Calculated properties

1. magnesium mercury sulfide (MgHgS2) (space group Pmc2_1, no. 26), (0 1 0)-oriented surface, 21.0 Å thick layer: r²SCAN ionisation energy 6.47 eV
2. K2CdCl4 (space group C2/m), (100) surface, 5.7 Å film: optB88-vdW ionisation energy 6.09 eV
3. scandium copper selenide (ScCuSe2) (space group C2/m, no. 12), (1 1 0)-oriented surface, 11.1 Å thick layer: BEEF-vdW ionisation energy 5.50 eV
4. (1 0 0)-oriented TlNa2PS4 surface (space group I-42m, no. 121), 3.5 Å thick layer: r²SCAN ionisation energy 5.76 eV
5. (11-20)-oriented CaSrNCl surface (space group R3m, no. 160), 7.5 Å thick layer: SCAN+rVV10 ionisation energy 2.75 eV
6. AsP5, neutral vacant phosphorus site (site 4 of 5) in a sheet, supercell of 30 atoms: GGA-PBEsol (remark: doubtful) ionisation energy 4.99 eV
7. (0 1 0)-oriented Zn4CdSe2Te3 surface (space group Cm, no. 8), 8.5 Å thick layer: r²SCAN ionisation energy 5.67 eV
8. KZnP (space group P63/mmc), (11-20) surface, 4.0 Å film: HISS ionisation energy 3.38 eV